Calculated properties

Calculations on Ba₄GaSn₃ [Pmm2] with r²SCAN+rVV10 yield a shear modulus μ of 18 GPa and a Young's modulus of 46 GPa. With anisotropic Eliashberg theory in r²SCAN, we obtain for Ho3S4 [Cmmm] a superconducting transition temperature from anisotropic Eliashberg theory with the r2SCAN functional of 0.1 K. With r²SCAN+U, we obtain for Ba₂LaCu₂NbO₈ [I4/mcm] a maximum local moment m_max of 0.59 Bohr magnetons, a saturation magnetisation μ_0M_s of 0.00 T and an energy change from FM to the most stable non-FM ordering of -163 meV per magnetic atom. With DFT-r2SCAN, we obtain for HfSiAs [P4/nmm] a V/N of 17.7 Å^3/atom. Calculations on CuCd₄Se₅ [I4̄] with DFT-r2SCAN yield a magnetization M of 0.00 Bohr magnetons per atom. With DFT-r2SCAN, we obtain for DyAuIn₂ [I4/mmm] a compression modulus of 75 GPa. With r²SCAN+rVV10, we obtain for CePtZn [Pnma] a calculated density of 10.98 g/cm^3, an E_hull (compound itself excluded from the hull) of -52 meV per atom, an E_coh per atom of 4.95 eV atom⁻¹ and a DOS at EF of 1.54 per eV per atom. Calculations on TlLaS₂ [R3̄m] with DFT-r2SCAN yield a compression modulus of 44 GPa. Calculations on a (011̄8)-oriented Gd₄SiS₃ surface [R3̄m] with DFT-r2SCAN yield an E_surf of 0.72 J/m^2. Calculations on delafossite CuCoO2 [R-3m] with DFT-r2SCAN yield an E_form of -1.11 eV atom⁻¹. With DFT-r2SCAN, we obtain for Zn₂SnSiN₄ [Pc] (temperature: 300) a r2SCAN-BTE phonon thermal conductivity at 300 K, maximised over all directions of 38.83 W/(m·K), an isotopically pure average lattice thermal conductivity at 300 K (r2SCAN, BTE) of 38.42 W/(m·K), a 4-phonon to total scattering rate ratio for heat-carrying modes (phonon BTE, r2SCAN, 300 K) of 3.8 %, a mean free path above which phonons carry half of the heat at 300 K (Boltzmann transport, r²SCAN) of 444.1 nm, a lattice thermal conductivity along the a axis at 300 K from the Boltzmann transport equation with r2SCAN of 34.31 W/(m·K) and a phonon thermal conductivity along b at 300 K from r²SCAN Boltzmann transport calculations of 35.75 W/(m·K). Calculations on zircon-type ScPO₄ with DFT-r2SCAN yield an E_form of -3.17 eV atom⁻¹. Calculations on Y₃WO₇ [Cmcm] with HSE06, on the structure from r²SCAN+U+rVV10, of the electrons alone, at long wavelengths yield a Δn of 0.040 and a refractive index of 2.051. With DFT-HSE06, we obtain for Pd₆Ag₂S [Fm3̄m] (temperature: 300) a four-phonon scattering fraction for heat-carrying phonons at 300 K (BTE, HSE06) of 13.6 % and a phonon mean-free-path at a normalised accumulated thermal conductivity of 0.5 at 300 K (Peierls–Boltzmann equation, HSE06) of 5.6 nm. With optB86b-vdW, we obtain for BaNiS2 [P4/nmm] an E_form of -1.33 eV atom⁻¹. Calculations on a (1 0 0)-oriented SrPd₂Au₄ surface [I4/mmm] with DFT-r2SCAN yield an E_surf of 1.03 J/m^2. Calculations on a (1 1 1̄)-oriented Na₃GeTe₃ surface [P2₁/c] with DFT-r2SCAN yield an E_surf of 0.23 J/m^2. Calculations on Zr₅Ni₄Al [P4/m] with DFT-r2SCAN yield a magnetization M of 0.00 Bohr magnetons per atom. With DFT-r2SCAN, we obtain for α-Li₃AlH₆ a r2SCAN-BTE phonon thermal conductivity at 300 K, maximised over all directions of 6.95 W/(m·K). Calculations on a (3 1 0)-oriented Mn₄RuAl₅ surface [P4/m] with DFT-r2SCAN yield an E_surf of 1.70 J/m^2. Calculations on wurtz-stannite Li₂CdGeO₄ with DFT-r2SCAN yield a largest squared coupling factor of the longitudinal thickness mode of 9.7 %, a piezoelectric charge coefficient d33 along the direction of its maximum of 11.8 pC/N, a maximum longitudinal piezoelectric constant e33 of 1.01 C/m², a maximum e31,f of 1.10 C/m², a highest longitudinal piezoelectric g constant of 137.0 mV m/N and a largest ratio of the squared effective piezoelectric coefficient e31,f to the absolute permittivity of 15.9 GPa. Calculations on Zr₂Al₃C₄ [P6₃/mmc] with DFT-r2SCAN yield a compression modulus of 201 GPa. In experiments on Zr2Al3C4 (P63mc), the bulk modulus is 195 GPa (ceramic). With r²SCAN+rVV10, we obtain for AgZnGaS₃ [Cm] a calculated density of 4.56 g/cm^3, an E_hull (compound itself excluded from the hull) of 22 meV per atom and an E_coh per atom of 3.57 eV atom⁻¹. Calculations on PbGeO₃ [R3̄] with HSE06+D3 yield an E_form of -1.54 eV atom⁻¹.